Simulation summary

[r²SCAN] Ni₁₂La₁₈O₄₁ (Cm): formation energy = -2.78 eV/atom